Computed values

Task: estimate the HSEsol result for Ti₃Mo (Imma, No. 74).
Answer: calculated electronic band gap 0.00 eV

Task: estimate the GGA-PBEsol result for ordered Ga₀.₈₇₅Al₀.₁₂₅As₀.₈₇₅P₀.₁₂₅ (R3m, No. 160).
Answer: calculated electronic band gap 0.64 eV

Q: What does r2SCAN meta-GGA give for Na₂CdSnSe₂S₂ (C2, No. 5)?
A: The calculated electronic band gap is 2.14 eV.

Q: What does vdW-DF3-opt2 give for Ti₃WN₂ (Imma, No. 74)?
A: The calculated electronic band gap is 0.00 eV.

Q: What does optB88-vdW give for ordered Na₀.₇₅Li₀.₂₅HSe (P1, No. 1)?
A: The calculated electronic band gap is 2.62 eV.

Task: estimate the HSE06 hybrid DFT result for SrLa₂O₄ (Cmcm, No. 63).
Answer: calculated electronic band gap 4.05 eV

Task: estimate the HISS result for TaVSi4 (Cm) (on the lattice of TaNbSi4).
Answer: calculated electronic band gap 0.00 eV

Q: What does mBJ give for CaHgI₂ (R3̄m, No. 166)?
A: The calculated electronic band gap is 3.05 eV.

Task: estimate the DFT-LDA result for NbTaV (Imma, No. 74) (sheared by +1.5% between the [100] and [001] axes).
Answer: calculated electronic band gap 0.00 eV

Q: What does HSE06 hybrid DFT give for Y2AlGaN4 (C2/m)?
A: The calculated electronic band gap is 2.12 eV.

Q: What does DFT-LDA give for ZrTeS₄ (P2/m, No. 10)?
A: The calculated electronic band gap is 0.93 eV.

Task: estimate the HSE06 hybrid DFT result for MoSTe (F-43m).
Answer: calculated electronic band gap 0.00 eV

Task: estimate the r²SCAN+D3(BJ) result for NaTlSe2 (R3m) (on the lattice of NaInSe2).
Answer: calculated electronic band gap 0.55 eV

Task: estimate the DFT-LDA result for ZnIn₃PTe₄ (P1, No. 1).
Answer: calculated electronic band gap 0.64 eV

Q: What does HISS give for K2PtSe2 (Immm)?
A: The calculated electronic band gap is 2.49 eV.

Task: estimate the TM result for Al₃NPAs (P3m1, No. 156).
Answer: calculated electronic band gap 0.00 eV